Computed values

According to LAK on r2SCAN geometries, a Zn atom (bonded to 4 O; 3.99 Å from the defect) at interstitial H (charge -1; as a hydroxyl; nearest metals Zn at 2.3 Å, Zn at 2.5 Å, In at 2.6 Å, In at 2.6 Å and Ga at 3.0 Å) in amorphous InGaZnO4 cooled from the melt at 3 K/ps (remark: such values missed their lab check; a learned potential made the glass; it may ionize in a larger cell; metals trap two of the electrons, and in HSE06 such forms are almost never as stable as charge +1) has a quadrupole coupling C_Q of ⁶⁷Zn of -24.5 MHz.